Calculated properties

near-interfacial V_O defect containing 2 added H atoms, m-HfO2(001) on a-SiO2, 0.2 Å into the monoclinic HfO2 from interface 1 by TASK (remark: one site in one model; a metastable level in HSE06; the same calculation in HSE06 missed its lab check) → (0/-1) charge transition level above the VBM of monoclinic HfO2 4.65 eV, (-1/-2) charge transition level above the VBM of monoclinic HfO2 4.77 eV